bare m-ZrO₂(1̄11) surface, ordered monolayer of the carboxylic acid C7HF5O2 (R-COOH → RCOO* + H*, R = pentafluorophenyl, H* on a surface anion), 3.38 molecules/nm², 3 per cell by rev-vdW-DF2 (remark: this kind of calculation missed its lab check; such tilts were far too large) => mean tilt of the tails from the surface normal 12.3 degrees
bare wurtzite ZnO(101̄0), ordered monolayer of the thiol C11H25NS (R-SH → RS* + H*, R = 11-aminoundecyl, H* on a surface anion), 3.98 molecules/nm², 2 per cell by rev-vdW-DF2 (remark: this kind of calculation missed its lab check; such tilts were far too large) => mean tilt of the tails from the surface normal 46 degrees